rSCAN gives TaNb5S6 (space group P-31m) (remark: doubtful: it includes the strain energy of another functional's geometry) a formation energy referenced to the P63/mmc phases of NbS and TaS of -0.310 meV/atom.
r²SCAN+rVV10 gives Pb4SnTe5 (space group R-3m) a calculated lowest direct bandgap of 0.839 eV. Experiment gives Pb0.8Sn0.2Te (alloy, Fm-3m) a band gap of 0.21 eV (300 K, p-type, near-surface region, from extrapolation of capacitance curve, electrolyte capacitance-voltage).